First-principles data

According to harmonic transition-state theory on r2SCAN+rVV10//rev-vdW-DF2, the reaction Ni(CH2CHCH2)(Cp)* → Ni(CH2CHCH2)* + (Cp)* on Ni/Si-terminated NiSi(111) precovered with 4.3 I per nm² (1.16 nm² cell) (remark: the same calculation in rev-vdW-DF2 missed its lab check on clean surfaces' barriers; the layer rearranges into a higher form than its reference, and a lower one may exist; DFT didn't follow the whole path; may be too fast, as any rise to the separated fragments isn't counted) has a log10 of the forward rate constant in s⁻¹ (200 °C) of 5.4, a log10 of the forward rate constant in s⁻¹ (300 °C) of 6.8 and a log10 of the forward rate constant in s⁻¹ (400 °C) of 7.8. According to harmonic transition-state theory on RPBE//rev-vdW-DF2, the reaction Co(cyclo[CCHCHCHCH])(Cp)* → Co(Cp)* + cyclo[CCHCHCHCH]* on Co(0001) (remark: an adsorbate's ring lies on the surface, and has nearly left its metal; the saddle has no imaginary mode on a rigid slab) has a log10 of the forward rate constant in s⁻¹ (200 °C) of 6.1, a log10 of the forward rate constant in s⁻¹ (300 °C) of 7.4 and a log10 of the forward rate constant in s⁻¹ (400 °C) of 8.3. According to harmonic transition-state theory on optB88-vdW//rev-vdW-DF2, ZnF₂(ads) → ZnF(ads) + F(ads) on the Pt(111) surface (remark: the same calculation in rev-vdW-DF2 missed its lab check on barriers) has a log10 of the forward rate constant in s⁻¹ (200 °C) of 8.9, a log10 of the forward rate constant in s⁻¹ (300 °C) of 9.5, a log10 of the forward rate constant in s⁻¹ (400 °C) of 9.9, a log10 of the backward rate constant in s⁻¹ (300 °C, per site at unit coverages) of 11.1 and a log10 of the reaction probability per collision from the gas (300 °C) of 0.0. According to harmonic transition-state theory on r2SCAN+rVV10//rev-vdW-DF2, decomposition of AlCl₃* to AlCl₂* + Cl* on Al/Sc-terminated Al₃Sc(111) preloaded with 3.0 (Cp)/nm² (2.03 nm² cell) (remark: the same calculation in rev-vdW-DF2 missed its lab check on clean surfaces' barriers; the surface itself rearranges; the saddle has no imaginary mode on a rigid slab; may include a further rebuilding of the surface; may be too fast, as any rise to the separated fragments isn't counted) has a log10 of the forward rate constant in s⁻¹ (200 °C) of 8.4, a log10 of the forward rate constant in s⁻¹ (300 °C) of 9.1 and a log10 of the forward rate constant in s⁻¹ (400 °C) of 9.6. According to harmonic transition-state theory on r2SCAN+rVV10//rev-vdW-DF2, the elementary step RuOF₄* → RuOF₃* + F* on C₂H₅-covered Ru(0001) with 4.9 preadsorbed C₂H₅ per nm² (1.02 nm² cell) (remark: the same calculation in rev-vdW-DF2 missed its lab check on clean surfaces' barriers; the layer has a lower arrangement that the search missed; the layer rearranges into a higher form than its reference, and a lower one may exist; the search may have missed a lower arrangement of the layer; the barrier may be far too high, as the top wasn't joined to the reactant; no saddle, as the path falls straight to the products; may be too fast, as any rise to the separated fragments isn't counted) has a log10 of the forward rate constant in s⁻¹ (200 °C) of 6.8, a log10 of the forward rate constant in s⁻¹ (300 °C) of 7.9 and a log10 of the forward rate constant in s⁻¹ (400 °C) of 8.6. At the harmonic transition-state theory on r2SCAN+rVV10//rev-vdW-DF2 level, Ta(CH₃)(NH)Cl(ads) → Ta(NH)Cl(ads) + CH₃(ads) on ε-TaN(101̄1) (N termination) (remark: the same calculation in rev-vdW-DF2 missed its lab check on barriers) shows a log10 of the forward rate constant in s⁻¹ (200 °C) of 3.4, a log10 of the forward rate constant in s⁻¹ (300 °C) of 5.1, a log10 of the forward rate constant in s⁻¹ (400 °C) of 6.4 and a log10 of the backward rate constant in s⁻¹ (300 °C, per site at unit coverages) of 6.8. At the harmonic transition-state theory on optB88-vdW//rev-vdW-DF2 level, the reaction Rh(EtCp)(CO)2* → Rh(CO)2* + (EtCp)* on Rh(111) precovered with 1.3 (EtCp) per nm² (1.57 nm² cell) (remark: the same calculation in rev-vdW-DF2 missed its lab check on clean surfaces' barriers; only an estimate, as no saddle converged; may be too fast, as any rise to the separated fragments isn't counted) shows a log10 of the forward rate constant in s⁻¹ (200 °C) of 0.8, a log10 of the forward rate constant in s⁻¹ (300 °C) of 2.9, a log10 of the forward rate constant in s⁻¹ (400 °C) of 4.3 and a log10 of the reaction probability per collision from the gas (300 °C, if the layer doesn't block it) of 0.0. At the harmonic transition-state theory on r2SCAN+rVV10//rev-vdW-DF2 level, the reaction AlCl3* → AlCl2* + Cl* on Al-terminated RuAl(100) precovered with 1.9 chd per nm² (1.61 nm² cell, chd: 1,3-cyclohexadiene) (remark: the same calculation in rev-vdW-DF2 missed its lab check on clean surfaces' barriers; the saddle has no imaginary mode on a rigid slab; may be too fast, as any rise to the separated fragments isn't counted) shows a log10 of the forward rate constant in s⁻¹ (200 °C) of 5.1, a log10 of the forward rate constant in s⁻¹ (300 °C) of 6.5, a log10 of the forward rate constant in s⁻¹ (400 °C) of 7.4 and a log10 of the reaction probability per collision from the gas (300 °C, if the layer doesn't block it) of 0.0. At the harmonic transition-state theory on optB88-vdW//rev-vdW-DF2 level, Al(CH₃)₂F(ads) → Al(CH₃)F(ads) + CH₃(ads) on Ni₂Al₃(101̄1) with Al termination (remark: the same calculation in rev-vdW-DF2 missed its lab check on barriers) shows a log10 of the forward rate constant in s⁻¹ (200 °C) of 8.8, a log10 of the forward rate constant in s⁻¹ (300 °C) of 9.4, a log10 of the forward rate constant in s⁻¹ (400 °C) of 9.8, a log10 of the backward rate constant in s⁻¹ (300 °C, per site at unit coverages) of 8.0 and a log10 of the reaction probability per collision from the gas (300 °C) of 0.0. At the harmonic transition-state theory on RPBE//rev-vdW-DF2 level, the reaction Si2H6* → SiH3SiH2* + H* on Si-terminated C54-TiSi2(111) precovered with 3.9 (Cp) per nm² (1.82 nm² cell) (remark: the layer has a lower arrangement that the search missed; the saddle has no imaginary mode on a rigid slab; getting through the layer probably has a higher barrier; the reactant is unbound in this method, so this means little) shows a log10 of the forward rate constant in s⁻¹ (200 °C) of -2.6, a log10 of the forward rate constant in s⁻¹ (300 °C) of -0.4 and a log10 of the forward rate constant in s⁻¹ (400 °C) of 1.2. According to harmonic transition-state theory on RPBE//rev-vdW-DF2, the reaction Zn(C2H5)2Cl* + WO2Cl* → WO2(C2H5)Cl* + Zn(C2H5)Cl* on W(110) (remark: a bond is so stretched that an adsorbate may be little more than its pieces; the barrier may be far too high, as the path may not begin at the reactant's lowest pose; the path may not begin at the reactant's pose; only an estimate, as no saddle converged; a reactant or product has no intact minimum) has a log10 of the forward rate constant in s⁻¹ (200 °C, per site at unit coverages) of 7.8, a log10 of the forward rate constant in s⁻¹ (300 °C, per site at unit coverages) of 8.6 and a log10 of the forward rate constant in s⁻¹ (400 °C, per site at unit coverages) of 9.2. At the harmonic transition-state theory on rev-vdW-DF2 level, CH₂NH₂(ads) → CH₂(ads) + NH₂(ads) on mixed-terminated (Si/Ti) Ti₅Si₃(0001) (remark: this method missed its lab check on barriers; the program warned about an electronic state) shows a log10 of the forward rate constant in s⁻¹ (200 °C) of 6.9, a log10 of the forward rate constant in s⁻¹ (300 °C) of 8.1, a log10 of the forward rate constant in s⁻¹ (400 °C) of 9.0 and a log10 of the backward rate constant in s⁻¹ (300 °C, per site at unit coverages) of -1.4. At the harmonic transition-state theory on r2SCAN+rVV10//rev-vdW-DF2 level, the reaction Ir(CH2CHCH2)3* → Ir(CH2CHCH2)2(CH2CHCH)* + H* on Ir(111) precovered with 1.9 CH2CHCH2 per nm² (1.61 nm² cell) (remark: the same calculation in rev-vdW-DF2 missed its lab check on clean surfaces' barriers; may be too fast, as any rise to the separated fragments isn't counted) shows a log10 of the forward rate constant in s⁻¹ (200 °C) of 5.9, a log10 of the forward rate constant in s⁻¹ (300 °C) of 7.3 and a log10 of the forward rate constant in s⁻¹ (400 °C) of 8.3. According to harmonic transition-state theory on r2SCAN+rVV10//rev-vdW-DF2, the reaction Co(Me-amd)* + H* → Co* + HMe-amd* on Co/Si-terminated CoSi2(110) (HMe-amd: N,N'-dimethylacetamidine, Me-amd: N,N'-dimethylacetamidinate) (remark: the same calculation in rev-vdW-DF2 missed its lab check on barriers) has a log10 of the forward rate constant in s⁻¹ (200 °C, per site at unit coverages) of 1.4, a log10 of the forward rate constant in s⁻¹ (300 °C, per site at unit coverages) of 3.4, a log10 of the forward rate constant in s⁻¹ (400 °C, per site at unit coverages) of 4.9 and a log10 of the backward rate constant in s⁻¹ (300 °C, per site at unit coverages) of 4.0. According to harmonic transition-state theory on r2SCAN+rVV10//rev-vdW-DF2, the reaction Al(CH3CH(CH2)CH3)3* → Al(CH3CH(CH2)CH3)2* + CH3CH(CH2)CH3* on Al-terminated θ-CuAl2(001) precovered with 1.6 dmap per nm² (1.83 nm² cell, dmap: 1-dimethylamino-2-propoxide) (remark: the same calculation in rev-vdW-DF2 missed its lab check on clean surfaces' barriers; the layer rearranges into a higher form than its reference, and a lower one may exist; an adsorbed state may be short-lived; it may split as it lands; the surface itself rearranges; may be too fast, as any rise to the separated fragments isn't counted) has a log10 of the forward rate constant in s⁻¹ (200 °C) of 7.4, a log10 of the forward rate constant in s⁻¹ (300 °C) of 8.1 and a log10 of the forward rate constant in s⁻¹ (400 °C) of 8.6. According to harmonic transition-state theory on rev-vdW-DF2, the reaction Al(CH3CH(CH2)CH3)* + H* → Al* + CH3CH(CH3)CH3* on Al/Cu-terminated η2-CuAl(001) (axes b < c < a) (remark: this method missed its lab check on barriers; a lower minimum lies just before the saddle) has a log10 of the forward rate constant in s⁻¹ (200 °C, per site at unit coverages) of -0.7, a log10 of the forward rate constant in s⁻¹ (300 °C, per site at unit coverages) of 1.7 and a log10 of the forward rate constant in s⁻¹ (400 °C, per site at unit coverages) of 3.3. At the harmonic transition-state theory on r2SCAN+rVV10//rev-vdW-DF2 level, the elementary step SiClF₂* → SiF₂* + Cl* on the Si-terminated (210) surface of HfSi (cell with b < c < a) (remark: the same calculation in rev-vdW-DF2 missed its lab check on barriers) shows a log10 of the forward rate constant in s⁻¹ (200 °C) of 11.6, a log10 of the forward rate constant in s⁻¹ (300 °C) of 11.8, a log10 of the forward rate constant in s⁻¹ (400 °C) of 12.0 and a log10 of the backward rate constant in s⁻¹ (300 °C, per site at unit coverages) of 11.0. At the harmonic transition-state theory on rev-vdW-DF2 level, SiH₂OH(ads) → SiH₂(ads) + OH(ads) on Mo₅Si₃(110) with Si termination (remark: this method missed its lab check on barriers) shows a log10 of the forward rate constant in s⁻¹ (200 °C) of 3.9, a log10 of the forward rate constant in s⁻¹ (300 °C) of 5.5, a log10 of the forward rate constant in s⁻¹ (400 °C) of 6.6 and a log10 of the backward rate constant in s⁻¹ (300 °C, per site at unit coverages) of 8.6. According to harmonic transition-state theory on rev-vdW-DF2, bond cleavage in NH₃* yielding NH₂* and H* on the (110) facet of Mo after preadsorption of 2.3 C5H4Et per nm² (1.75 nm² cell) (remark: this method missed its lab check on clean surfaces' barriers) has a log10 of the forward rate constant in s⁻¹ (200 °C) of 9.0, a log10 of the forward rate constant in s⁻¹ (300 °C) of 9.7, a log10 of the forward rate constant in s⁻¹ (400 °C) of 10.2 and a log10 of the backward rate constant in s⁻¹ (300 °C, per site at unit coverages) of -1.2. According to harmonic transition-state theory on RPBE//rev-vdW-DF2, the reaction ScCp2* → Sc(cyclo[CCHCHCHCH])(Cp)* + H* on Sc/Si-terminated ScSi(010) (axes c < a < b) has a log10 of the forward rate constant in s⁻¹ (200 °C) of 6.4, a log10 of the forward rate constant in s⁻¹ (300 °C) of 7.6, a log10 of the forward rate constant in s⁻¹ (400 °C) of 8.5 and a log10 of the backward rate constant in s⁻¹ (300 °C, per site at unit coverages) of 5.0. According to harmonic transition-state theory on RPBE//rev-vdW-DF2, SiH₃N(CH₃)₂* → SiH₂N(CH₃)₂* + H* on Cl-precovered, Si-terminated Mo₃Si(110) (8.9 Cl/nm²) (1.35 nm² cell) (remark: the layer rearranges into a higher form than its reference, and a lower one may exist; may be too fast, as any rise to the separated fragments isn't counted; the reactant is unbound in this method, so this means little) has a log10 of the forward rate constant in s⁻¹ (200 °C) of -19.1, a log10 of the forward rate constant in s⁻¹ (300 °C) of -13.8 and a log10 of the forward rate constant in s⁻¹ (400 °C) of -10.1. According to harmonic transition-state theory on optB88-vdW//rev-vdW-DF2, AlH(CH₃)₂* → Al(CH₃)₂* + H* on Cl-precovered, Al-terminated Al₃Ta(110) (8.6 Cl/nm²) (1.4 nm² cell) (remark: the same calculation in rev-vdW-DF2 missed its lab check on clean surfaces' barriers; the surface itself rearranges; the layer rearranges into a lower form than its reference; the layer has a lower arrangement that the search missed; counts from the reactant's rearranged layer; may include a further rebuilding of the surface; the barrier may be too low, as DFT didn't follow the whole path) has a log10 of the forward rate constant in s⁻¹ (200 °C) of 12.3, a log10 of the forward rate constant in s⁻¹ (300 °C) of 12.5 and a log10 of the forward rate constant in s⁻¹ (400 °C) of 12.6. According to harmonic transition-state theory on RPBE//rev-vdW-DF2, MoOCl₄_ads + H_ads → MoOCl₃_ads + HCl_ads on mixed Mo/Si-terminated tetragonal MoSi₂(110) has a log10 of the forward rate constant in s⁻¹ (200 °C, per site at unit coverages) of 1.7, a log10 of the forward rate constant in s⁻¹ (300 °C, per site at unit coverages) of 3.7, a log10 of the forward rate constant in s⁻¹ (400 °C, per site at unit coverages) of 5.2 and a log10 of the backward rate constant in s⁻¹ (300 °C, per site at unit coverages) of 7.1. According to harmonic transition-state theory on r2SCAN+rVV10//rev-vdW-DF2, the surface reaction SiH₂Cl₂* → SiHCl₂* + H* over CoSi(100) (Co/Si termination) at an iPr-amd coverage of 1.3 per nm² (1.56 nm² cell, iPr-amd: N,N'-diisopropylacetamidinate) (remark: the same calculation in rev-vdW-DF2 missed its lab check on clean surfaces' barriers; it may split as it lands; the slab's lower magnetic state isn't used) has a log10 of the forward rate constant in s⁻¹ (200 °C) of 10.7, a log10 of the forward rate constant in s⁻¹ (300 °C) of 11.2 and a log10 of the forward rate constant in s⁻¹ (400 °C) of 11.5. At the harmonic transition-state theory on RPBE//rev-vdW-DF2 level, SiHCl₃* scission to SiCl₃* + H* on Si-terminated RhSi (011) (MnP structure type, axis convention b < a < c) precovered by 20.2 Rh nm⁻² (1.58 nm² cell) (remark: an adsorbed state may be short-lived; it may split as it lands; the path may rise further; only an estimate, as no saddle converged; may be too fast, as any rise to the separated fragments isn't counted; further bonds break past the saddle; the reactant is unbound in this method, so this means little) shows a log10 of the forward rate constant in s⁻¹ (200 °C) of 9.8, a log10 of the forward rate constant in s⁻¹ (300 °C) of 10.3 and a log10 of the forward rate constant in s⁻¹ (400 °C) of 10.7. At the harmonic transition-state theory on r2SCAN+rVV10//rev-vdW-DF2 level, the reaction TaBr5* → TaBr4* + Br* on Si-terminated TaSi2(10-12) precovered with 6.5 Br per nm² (1.53 nm² cell) (remark: the same calculation in rev-vdW-DF2 missed its lab check on clean surfaces' barriers; only an estimate, as no saddle converged; may be too fast, as any rise to the separated fragments isn't counted) shows a log10 of the forward rate constant in s⁻¹ (200 °C) of -3.8, a log10 of the forward rate constant in s⁻¹ (300 °C) of -0.9, a log10 of the forward rate constant in s⁻¹ (400 °C) of 1.2 and a log10 of the reaction probability per collision from the gas (300 °C, if the layer doesn't block it) of -14.0. According to harmonic transition-state theory on r2SCAN+rVV10//rev-vdW-DF2, the reaction Co(CH3N(CH2)CH2CH2N(CH3)CH3)* → Co* + CH3N(CH2)CH2CH2N(CH3)CH3* on Al/Co-terminated CoAl(110) precovered with 4.4 AlCl per nm² (0.91 nm² cell) (remark: the same calculation in rev-vdW-DF2 missed its lab check on clean surfaces' barriers; the energy of spin polarization is rev-vdW-DF2's; a lower path may have been missed; DFT didn't follow the whole path; the slab's lower magnetic state isn't used) has a log10 of the forward rate constant in s⁻¹ (200 °C) of -1.6, a log10 of the forward rate constant in s⁻¹ (300 °C) of 0.9, a log10 of the forward rate constant in s⁻¹ (400 °C) of 2.7 and a log10 of the backward rate constant in s⁻¹ (300 °C, per site at unit coverages) of 3.7. At the harmonic transition-state theory on rev-vdW-DF2 level, the reaction Ir(PF3)* → Ir* + PF3* on Si-terminated IrSi(011) (axes b < a < c) precovered with 10.2 P per nm² (1.57 nm² cell) (remark: this method missed its lab check on clean surfaces' barriers) shows a log10 of the forward rate constant in s⁻¹ (200 °C) of -3.4, a log10 of the forward rate constant in s⁻¹ (300 °C) of -0.4 and a log10 of the forward rate constant in s⁻¹ (400 °C) of 1.8. According to harmonic transition-state theory on r2SCAN+rVV10//rev-vdW-DF2, N₂H₄* + Br* → NH₂NH* + HBr* on HfN(100) (Hf/N termination) (remark: the same calculation in rev-vdW-DF2 missed its lab check on barriers; freeing the products takes more than this barrier; the path's real top is probably higher; probably too high; only an estimate, as no saddle converged; a reactant or product has no intact minimum) has a log10 of the forward rate constant in s⁻¹ (200 °C, per site at unit coverages) of -2.8, a log10 of the forward rate constant in s⁻¹ (300 °C, per site at unit coverages) of 0.2 and a log10 of the forward rate constant in s⁻¹ (400 °C, per site at unit coverages) of 2.4. At the harmonic transition-state theory on rev-vdW-DF2 level, Al(CH₃O)I₂* → Al(CH₃O)I* + I* on the Al-terminated D0₂₃ ZrAl₃(110) surface (remark: this method missed its lab check on barriers) shows a log10 of the forward rate constant in s⁻¹ (200 °C) of 11.8, a log10 of the forward rate constant in s⁻¹ (300 °C) of 11.9, a log10 of the forward rate constant in s⁻¹ (400 °C) of 11.9, a log10 of the backward rate constant in s⁻¹ (300 °C, per site at unit coverages) of 11.8 and a log10 of the reaction probability per collision from the gas (300 °C) of 0.0. At the harmonic transition-state theory on r2SCAN+rVV10//rev-vdW-DF2 level, AlClF₂* → AlF₂* + Cl* on the Al-terminated NiAl(100) surface (remark: the same calculation in rev-vdW-DF2 missed its lab check on barriers) shows a log10 of the forward rate constant in s⁻¹ (200 °C) of 8.4, a log10 of the forward rate constant in s⁻¹ (300 °C) of 9.2, a log10 of the forward rate constant in s⁻¹ (400 °C) of 9.8, a log10 of the backward rate constant in s⁻¹ (300 °C, per site at unit coverages) of 9.7 and a log10 of the reaction probability per collision from the gas (300 °C) of 0.0. At the harmonic transition-state theory on r2SCAN+rVV10//rev-vdW-DF2 level, the reaction Mo(cyclo[CCHCHCHCH])* → Mo* + cyclo[CCHCHCHCH]* on Mo/N-terminated β-Mo2N(001) (remark: the same calculation in rev-vdW-DF2 missed its lab check on barriers; DFT didn't follow the whole path) shows a log10 of the forward rate constant in s⁻¹ (200 °C) of -3.6, a log10 of the forward rate constant in s⁻¹ (300 °C) of -0.6, a log10 of the forward rate constant in s⁻¹ (400 °C) of 1.6 and a log10 of the backward rate constant in s⁻¹ (300 °C, per site at unit coverages) of 5.4.